isolated neutral Mo–In diatomic system, lowest-lying state found, classical elastic scattering, repulsive part of the interaction, vs. relative kinetic energy by scalar-relativistic ωB97M-V (remark: not checked against measurements) => momentum-transfer cross section (at 100 eV) 5.26 Å², momentum-transfer cross section (at 300 eV) 3.28 Å², momentum-transfer cross section (at 1000 eV) 1.85 Å², momentum-transfer cross section (at 3000 eV) 1.01 Å²
aqueous cleavage of the In-O bond of In(OH)2(H2O)-OZn(OH)(H2O)2 (a cluster model of an oxide of In, Ga, Zn or Sn, such as IGZO or ITO) by HF2⁻, 3 added explicit waters, c(etchant) = 1 mol/L, via initial addition of the new group to the metal by ωB97M-V/C-PCM//B3LYP-D4 (remark: this method missed its lab check; includes the metal's uptake of water; the metal may hold too few waters; forms with a further bridge, which can be much lower, were left out) => Gibbs energy of the reactant complex relative to the separated reactants (25 °C) -25.1 kJ/mol, Gibbs energy of the first transition state relative to the separated reactants (In-F forms, 25 °C) -6.2 kJ/mol, Gibbs energy of the first intermediate relative to the separated reactants (with the bond whole and a new group other than water on the metal, 25 °C) -44.7 kJ/mol, Gibbs energy of the second transition state relative to the separated reactants (In-F forms, 25 °C) -27.7 kJ/mol, Gibbs energy of the second intermediate relative to the separated reactants (with the bond whole and a new group other than water on the metal, 25 °C) -69.7 kJ/mol, Gibbs energy of the third transition state relative to the separated reactants (2 H transfers, 25 °C) -33.6 kJ/mol
aqueous half-reaction [VO(OH)(H2O)4]⁺ + e⁻ ⇌ [V(OH)3(H2O)3] by ωB97M-V/SMD//B3LYP-D4 with 12 explicit outer waters (remark: the method's mean absolute error on like measurements is 0.19 V) => standard reduction potential vs SHE 0.25 V
α-quartz SiO2 (P3221), V migration by the interstitial mechanism, path: the lowest for long-range travel along one line, charge +2 by HSE (remark: not checked against measurements) => migration barrier 0.48 eV, migration volume (positive if pressure raises the barrier) 2.9 Å³
the aqueous cleavage of the Si-Si bond of SiH2(OH)-SiF3 (a cluster model of silicon) by F⁻, 3 further explicit waters, etchant at 1 mol/L, associative path by PBE0-D3(BJ)/SMD//B3LYP-D4 (remark: this method missed its lab check; the change with temperature is unreliable) => log10 of the Eyring rate per bond in s⁻¹ (80 °C, 1 mol/L of etchant) 5.9
amorphous phase of In-Ga-Zn-O with 4:1:1 cation stoichiometry, O atom (bonded to 1 In and 2 Ga; 2.47 Å from the defect) at an O vacancy holding one H (charge -1; as H on metal; the missing O was bonded to 1 In and 2 Ga; nearest metals Zn at 1.7 Å, In at 1.8 Å, In at 2.3 Å, In at 2.4 Å and Ga at 3.5 Å) by LAK on r2SCAN geometries (remark: such values missed their lab check; a learned potential made the glass; metals trap two of the electrons, and in HSE06 such forms are almost never as stable as charge +1) => quadrupole coupling C_Q of ¹⁷O 4.33 MHz
inverse perovskite Ca3TlN, r2SCAN-optimized geometry by LAK + Boltzmann transport with a constant relaxation time (remark: the same calculation in r2SCAN missed its lab check on Hall coefficients for a constant mean free path; the mean Hall coefficient's sign depends on the scattering that is assumed) => ordinary weak-field Hall coefficient at 295 K (negative if electron-like) 2.54 ×10⁻¹⁰ m³/C
interstitial O at the Σ5 (210)[001] symmetric tilt grain boundary in fcc Cu, coverage of 1 O per 0.14 nm² of grain boundary, strained in tension perpendicular to the boundary at 0 K without Poisson contraction, 30-site bicrystal supercell with a smallest lateral dimension of 3.6 Å and boundaries separated by 12 Å by r²SCAN (remark: a rearranged structure's, as it gave way in part first, so it may depend much on the loading steps) => mean lateral stress (at the highest normal stress, tension positive) 7.4 GPa, shear stress on the boundary plane (at the highest normal stress) 0.0 GPa
single Ga atom on freestanding 1T-ZrS2 monolayer with one S vacancy in the top S layer by HSE06+rVV10 on r2SCAN+rVV10 geometries (remark: not checked against measurements) => barrier to pass through the sheet from where it lands (from above) 2.22 eV, barrier to pass through the sheet from where it lands (from below) 2.08 eV
Te-doped polar orthorhombic ZrO2 (Pca2₁) with Te on 12.5% of cation sites, fully relaxed, one Zr28Te4O64 SQS, uniform switching through the tetragonal P4_2/nmc structure by HSE06 on r2SCAN+rVV10 geometries (remark: the tetragonal structure is distorted) => calculated band gap (at the transition state) 4.14 eV
CoSi2(111) without adsorbates, its outer trilayer consisting of one Co plane between two Si planes, W atom (bonded to 6 C, and to Si of the surface) of intact adsorbed W(CO)6, coverage = 0.91/nm2 by PBEsol ΔSCF on r2SCAN+rVV10 geometries (remark: its lab check passed, but had no case like this; partly dissociated, with a bond stretched by over 18%; its calibration, in a metal, may not carry over; at best metastable, as a reacted form is lower; less sure for a transition metal in a compound) => core-level W 4f7/2 binding energy (from the Fermi level, calibrated to one measured line) 31.39 eV
Si-I, interstitial As atom (As(i)), net magnetization 1 μB (q = 0), 0 μB (q = -1) by DD-r2SCAN (remark: such values missed their lab check) => vertical emission energy if radiative (electron capture at charge 0) 0.27 eV, vertical photoionization energy (electron release from charge -1) 0.51 eV, vertical emission energy if radiative (hole capture at charge -1) 0.64 eV, vertical photoionization energy (hole release from charge 0) 0.88 eV
amorphous InGaZnO4 of low density (4.75 g/cm³), Zn atom (bonded to 4 O; to 3 O without the defect; 2.86 Å from the defect) at interstitial H (charge +1; as a hydroxyl; nearest metals In at 2.7 Å, In at 2.8 Å, Zn at 2.9 Å, In at 3.2 Å and In at 3.6 Å) by LAK on r2SCAN geometries (remark: such values missed their lab check; a learned potential made the glass; includes a lasting rearrangement of the glass) => quadrupole coupling C_Q of ⁶⁷Zn 40.4 MHz
dissociation of adsorbed NH2NH into adsorbed NH2N and H on Ir(111) by r2SCAN+rVV10//rev-vdW-DF2 (remark: not checked against measurements) => reaction energy (each species adsorbed separately) 0.26 eV
amorphous phase of In-Ga-Zn-O with 1:4:1 cation stoichiometry, In atom (neighbours O at 2.01, 2.03, 2.12, 2.17 and 2.57 Å; nearest metal Ga at 3.05 Å; 2.51 Å from the defect) at an O vacancy (charge +2; the missing O was bonded to 2 In and 1 Ga; nearest metals Ga at 2.2 Å, In at 2.5 Å, In at 2.6 Å, Ga at 3.1 Å and In at 3.4 Å) by r²SCAN (remark: such values missed their lab check, which had only other elements; a learned potential made the glass) => quadrupole coupling C_Q of ¹¹⁵In 320 MHz, field-gradient asymmetry η 0.47
WSi2 (I4/mmm, no. 139), Co substituting for Si (CoSi) by optB86b-vdW on r2SCAN geometries (remark: not checked against measurements; may not be converged with the cell's size; the lone guest isn't fully relaxed) => solution energy (against bulk Co and bulk Si) 1.82 eV
wurtzite AlN alloyed with Fe at 16.7% of the cation sites, cell and ions relaxed to zero stress, single Al40Fe8N48 SQS cell by r2SCAN+rVV10 (remark: this method missed its lab check; an electronic state is unsure) => electromechanical coupling kt² 5.5 %
gaseous Ru(allyl)Cl(CO), name: (allyl)(carbonyl)chlororuthenium by ωB97X-D3(BJ) => Hirshfeld charge on the Ru atom 0.39 e, Hirshfeld charge on the allyl ligand -0.03 e, Hirshfeld charge on the Cl atom -0.30 e, Hirshfeld charge on the carbonyl ligand -0.06 e
HfZrO4 (Pc, no. 7), Sb substituting for Hf (SbHf), polar orthorhombic phase, Hf and Zr in alternate (001) planes, charge +1, atom: Hf with 7 O at 2.02 to 2.40 Å, 3.5 Å from the defect by r²SCAN => Bader charge of Hf (ground state) 2.65 e, change in the Bader charge of Hf (from the perfect crystal) -0.01 e
α-Al2O3 (R-3c, no. 167), Cl-Cl pair (ClO–ClO), charge 0, atom: O with 3 Al at 1.78 to 1.91 Å, 2.2 Å from the defect by PBEsol ΔSCF on r2SCAN geometries (remark: such values missed their lab check) => core-level O 1s binding-energy shift (relative to the perfect crystal) -0.90 eV
dissociation of adsorbed RhH(PF3) into adsorbed Rh(PF3) and an adsorbed H atom on Si-terminated MnP-type RhSi(011) (axes b < a < c) by RPBE//rev-vdW-DF2 => activation barrier from the adsorbed reactant 0.69 eV
solid Fe(tmeda)(hfac)2, 2 formula units per primitive cell of the C2/c molecular crystal by rev-vdW-DF2 (remark: this method missed its lab check on differences between like compounds; this functional's sublimation energies depend on the pseudopotentials) => static sublimation energy (no vibrations) 125.3 kJ/mol, sublimation enthalpy at 298 K (estimated as the static energy minus 2RT) 120.4 kJ/mol, energy to separate the crystal into unrelaxed molecules 130.4 kJ/mol, energy change of a free molecule on relaxing from its shape in the crystal -5.1 kJ/mol
IrAl (Pm-3m, no. 221), unsupported 0.64-nm-thick nanosheet with (110) faces, made, 3 layers of atoms, upper face decorated with ordered fluorine adatoms at an areal density of 7.9 nm⁻² by r²SCAN => relaxed interlayer spacing (layers 1 and 2 from the top) 2.129 Å, relaxed interlayer spacing (layers 2 and 3 from the top) 2.097 Å
NbSi2 thermal ALD with alternating Nb(CH3O)5 and SiH3N(CH3)2 pulses, Nb(CH3O)5 first, on Si-terminated NbSi2(10-12), doses: 10 Pa for 2 s then 100 Pa for 10 s, with 5 s purges by a mean-field microkinetic model on RPBE//rev-vdW-DF2 (worse than guessing on published processes) (remark: this model missed its lab check; growth from the precursor alone may be false; the model has no sink for the precursor's carbon, so any that stays limits growth; saturation is unsure, as dense layers rebuild the surface; no growth of NbSi2; that may be false, as this functional puts deposition too far uphill) => net Nb growth per cycle (200 °C) 0.00 atoms/nm², net Si growth per cycle (200 °C) 0.00 atoms/nm², net Nb growth per cycle (300 °C) 0.00 atoms/nm², net Si growth per cycle (300 °C) 0.00 atoms/nm², net Nb growth per cycle (400 °C) 0.00 atoms/nm², net Si growth per cycle (400 °C) 0.00 atoms/nm²